1. Zr2V4Ga3N3 (C2/c): r²SCAN resistivity–mean free path product along the worst axis 86.9 ×10⁻¹⁶ Ω m²